r2SCAN run on an O vacancy holding one H in amorphous In-Ga-Zn oxide (In:Ga:Zn = 1:3:2), charge -1, with H bonded to Zn at 1.57 Å, Ga at 1.94 Å, and 2.48 Å from the nearest O (remark: a learned potential made the glass; this method's wavenumbers just missed their lab check) finished: top harmonic frequency among the H vibrations = 1725 cm-1, Bader charge of H = -0.44 e
r2SCAN run on interstitial H in non-crystalline Ga-Zn oxide of metal ratio Ga:Zn = 1:1, q = -1, H–Zn = 1.66 and 1.69 Å, nearest O at 2.58 Å from H (remark: a learned potential made the glass; this method's wavenumbers just missed their lab check) finished: top harmonic frequency among the H vibrations = 1703 cm-1, Bader charge of H = -0.43 e
r2SCAN run on single H atom trapped in an O vacancy in low-density amorphous InGaZnO4 (5.53 g cm⁻³), +1 charge state, H–Ga and H–Zn bond lengths 1.63 and 1.79 Å, shortest H···O distance 2.59 Å (remark: a learned potential made the glass; this method's wavenumbers just missed their lab check) finished: top harmonic frequency among the H vibrations = 1669 cm-1, Bader charge of H = -0.43 e
r2SCAN run on O vacancy filled by one H in amorphous In-Ga-Zn oxide, In:Ga:Zn atomic ratio 3:1:2, charge q = +1, H threefold coordinated to In at 1.77, 2.34 and 2.35 Å, with its closest O 2.43 Å away (remark: a learned potential made the glass; this method's wavenumbers just missed their lab check) finished: top harmonic frequency among the H vibrations = 1658 cm-1, Bader charge of H = -0.45 e
r2SCAN run on O vacancy filled by one H in amorphous In-Ga-Zn oxide, In:Ga:Zn atomic ratio 1:3:6, +1 charge state, H–Ga and H–Zn bond lengths 1.66 and 1.82 Å, shortest H···O distance 2.69 Å (remark: a learned potential made the glass; this method's wavenumbers just missed their lab check) finished: top harmonic frequency among the H vibrations = 1514 cm-1, Bader charge of H = -0.46 e
r2SCAN run on interstitial H in amorphous In-Ga-Zn oxide (In:Ga:Zn = 5:1:3), charge -1, with H bonded to In at 2.02 Å, In at 2.03 Å, and 2.48 Å from the nearest O (remark: a learned potential made the glass; this method's wavenumbers just missed their lab check) finished: top harmonic frequency among the H vibrations = 1046 cm-1, Bader charge of H = -0.48 e
r2SCAN run on H_i defect in amorphous In-Ga-Zn oxide, cation ratio In:Ga:Zn = 1:1:4, -1 charge state, H–Zn and H–In bond lengths 1.70 and 1.91 Å, shortest H···O distance 2.50 Å (remark: a learned potential made the glass; this method's wavenumbers just missed their lab check) finished: top harmonic frequency among the H vibrations = 1634 cm-1, Bader charge of H = -0.47 e
r2SCAN run on O vacancy filled by one H in amorphous In-Ga-Zn oxide, In:Ga:Zn atomic ratio 2:3:1, +1 charge state, H–Ga and H–In bond lengths 1.60 and 1.92 Å, shortest H···O distance 2.43 Å (remark: a learned potential made the glass; this method's wavenumbers just missed their lab check) finished: top harmonic frequency among the H vibrations = 1957 cm-1, Bader charge of H = -0.47 e
r2SCAN run on O vacancy filled by one H in amorphous In-Ga-Zn oxide, In:Ga:Zn atomic ratio 4:1:1, defect charge +1, Ga–H bond of 1.58 Å, H to nearest O 2.65 Å (remark: a learned potential made the glass; this method's wavenumbers just missed their lab check) finished: top harmonic frequency among the H vibrations = 1808 cm-1, Bader charge of H = -0.42 e
r2SCAN run on O vacancy filled by one H in amorphous In-Ga-Zn oxide, In:Ga:Zn atomic ratio 1:4:1, q = +1, H–Ga = 1.76 and 1.77 Å, nearest O at 2.67 Å from H (remark: a learned potential made the glass; this method's wavenumbers just missed their lab check) finished: top harmonic frequency among the H vibrations = 1309 cm-1, Bader charge of H = -0.47 e
r2SCAN run on H at an O vacancy site in amorphous Ga Zn oxide with Ga and Zn in the atomic ratio 5:1, -1 charge state, H–Zn and H–Ga bond lengths 1.67 and 1.78 Å, shortest H···O distance 2.37 Å (remark: a learned potential made the glass; this method's wavenumbers just missed their lab check) finished: top harmonic frequency among the H vibrations = 1430 cm-1, Bader charge of H = -0.46 e
r2SCAN run on O vacancy filled by one H in amorphous In-Ga-Zn oxide, In:Ga:Zn atomic ratio 3:1:1, -1 charge state, H–Zn and H–In bond lengths 1.68 and 1.92 Å, shortest H···O distance 2.70 Å (remark: a learned potential made the glass; this method's wavenumbers just missed their lab check) finished: top harmonic frequency among the H vibrations = 1604 cm-1, Bader charge of H = -0.51 e
r2SCAN run on H_i defect in amorphous In-Ga-Zn oxide, cation ratio In:Ga:Zn = 3:2:1, q = -1, H–Ga = 1.73 and 1.92 Å, nearest O at 2.37 Å from H (remark: a learned potential made the glass; this method's wavenumbers just missed their lab check) finished: top harmonic frequency among the H vibrations = 1413 cm-1, Bader charge of H = -0.50 e
r2SCAN run on O vacancy filled by one H in amorphous In-Ga-Zn oxide, In:Ga:Zn atomic ratio 2:1:2, q = +1, H–In = 1.83 and 2.10 Å, nearest O at 2.75 Å from H (remark: a learned potential made the glass; this method's wavenumbers just missed their lab check) finished: top harmonic frequency among the H vibrations = 1467 cm-1, Bader charge of H = -0.46 e
r2SCAN run on H at an O vacancy site in amorphous In Ga oxide with In and Ga in the atomic ratio 2:1, q = -1, H–In = 1.76 and 2.43 Å, nearest O at 2.41 Å from H (remark: a learned potential made the glass; this method's wavenumbers just missed their lab check) finished: top harmonic frequency among the H vibrations = 1604 cm-1, Bader charge of H = -0.44 e
r2SCAN run on O vacancy filled by one H in amorphous In-Ga-Zn oxide, In:Ga:Zn atomic ratio 1:2:1, -1 charge state, H–Zn and H–In bond lengths 1.73 and 1.97 Å, shortest H···O distance 2.78 Å (remark: a learned potential made the glass; this method's wavenumbers just missed their lab check) finished: top harmonic frequency among the H vibrations = 1366 cm-1, Bader charge of H = -0.48 e
r2SCAN run on H at an O vacancy site in amorphous Ga Zn oxide with Ga and Zn in the atomic ratio 1:2, defect charge -1, Ga–H bond of 1.55 Å, H to nearest O 2.77 Å (remark: a learned potential made the glass; this method's wavenumbers just missed their lab check) finished: top harmonic frequency among the H vibrations = 1960 cm-1, Bader charge of H = -0.38 e
r2SCAN run on interstitial H in non-crystalline In-Ga oxide of metal ratio In:Ga = 3:1, q = -1, H–In = 1.80 and 2.04 Å, nearest O at 2.54 Å from H (remark: a learned potential made the glass; this method's wavenumbers just missed their lab check) finished: top harmonic frequency among the H vibrations = 1472 cm-1, Bader charge of H = -0.38 e
r2SCAN run on an O vacancy holding one H in amorphous In-Ga-Zn oxide (In:Ga:Zn = 5:1:6), charge +1, with H bonded to In at 1.96 Å, In at 2.01 Å, and 2.71 Å from the nearest O (remark: a learned potential made the glass; this method's wavenumbers just missed their lab check) finished: top harmonic frequency among the H vibrations = 1193 cm-1, Bader charge of H = -0.46 e
r2SCAN run on H at an O vacancy site in amorphous In Zn oxide with In and Zn in the atomic ratio 2:1, +1 charge state, H–Zn and H–In bond lengths 1.74 and 1.89 Å, shortest H···O distance 2.73 Å (remark: a learned potential made the glass; this method's wavenumbers just missed their lab check) finished: top harmonic frequency among the H vibrations = 1538 cm-1, Bader charge of H = -0.47 e
r2SCAN run on interstitial H in non-crystalline In-Ga oxide of metal ratio In:Ga = 1:5, -1 charge state, H–Ga and H–In bond lengths 1.52 and 2.30 Å, shortest H···O distance 2.19 Å (remark: a learned potential made the glass; this method's wavenumbers just missed their lab check) finished: top harmonic frequency among the H vibrations = 2116 cm-1, Bader charge of H = -0.39 e
r2SCAN run on O vacancy filled by one H in amorphous In-Ga-Zn oxide, In:Ga:Zn atomic ratio 2:1:3, q = +1, H–Zn = 1.66 and 1.72 Å, nearest O at 2.77 Å from H (remark: a learned potential made the glass; this method's wavenumbers just missed their lab check) finished: top harmonic frequency among the H vibrations = 1484 cm-1, Bader charge of H = -0.43 e
r2SCAN run on H_i defect in amorphous In-Ga-Zn oxide, cation ratio In:Ga:Zn = 2:2:1, q = -1, H–In = 1.78 and 2.04 Å, nearest O at 2.53 Å from H (remark: a learned potential made the glass; this method's wavenumbers just missed their lab check) finished: top harmonic frequency among the H vibrations = 1654 cm-1, Bader charge of H = -0.43 e